DFT results

crystal & symmetry & system & theory & result \\
\hline
SiC3 & R3m & neutral C-on-Si antisite, under -0.75% of biaxial strain in the (0001) plane ({111} on the underlying cubic axes), 28-atom cell & PBEsol & mean radial shift ⟨Δr⟩ of the defect's first neighbours (negative if inward) -0.197 angstrom; largest host-atom relaxation distance 0.203 angstrom \\
WGe₂(001) & I4/mmm, no. 139 & film thickness 12.3 Å & r2SCAN & computed Eg 0.00 eV \\
Ag₃Cu₃N₂ & P4̄m2, no. 115 & substitutional Pb impurity at the Ag site (Pb_{Ag}) (site 2 of 2), site fraction 1/12 & SevenNet-0 (machine-learned potential) & energy of substitution 0.25 eV \\
Sr₃MgSe₄ & Pm3̄m, no. 221 & - & PBEsol & computed Eg 0.71 eV \\